Computed values

* Hf3TiC2As2 in P3m1: r2SCAN product of resistivity and electron mean free path along the least favourable axis 40.6 ×10⁻¹⁶ Ω m²
* triclinic InAl2B28 in P1, no. 1: r2SCAN product of resistivity and electron mean free path along the least favourable axis 247 ×10⁻¹⁶ Ω m²
* tetragonal ScTiCu4GaAl in P4/mmm, no. 123: r2SCAN product of resistivity and electron mean free path along the least favourable axis 17.5 ×10⁻¹⁶ Ω m²
* rhombohedral Ba2PtGa in R3m, no. 160: r²SCAN+rVV10 product of resistivity and electron mean free path along the least favourable axis 69.4 ×10⁻¹⁶ Ω m², current spin polarisation P -33 %